{"compound": "Ba4N2FBr", "space_group": "R-3m, #166", "system": "S at the N position (S_N), 1 out of 8", "method": "r2SCAN+D3(BJ)", "remark": "doubtful", "net spin moment of the cell [μB]": 0.000, "largest spin moment on one atom [μB]": 0.000}
{"compound": "Rh4Zn3Sb", "space_group": "I4/mmm, #139", "system": "neutral Zn vacancy defect (Vac_Zn) (next to 8 Rh, 1 Sb and 5 Zn), pure-element reservoirs, 32-atom supercell", "method": "PET-MAD-S 1.6 (machine-learned potential)", "formation energy [eV]": 2.16}
{"compound": "HgVO3", "space_group": "P-1, #2", "method": "EV93", "remark": "doubtful", "hole mass (harmonic mean over directions) [m_e]": 0.997}
{"compound": "TiTa2VSi8", "space_group": "C2", "system": "neutral Si vacancy (next to 2 Si, 2 Ti and 2 V), 36-atom cell", "method": "WC", "density of states within about 0.4 eV of the Fermi level [states/eV per atom]": 0.423}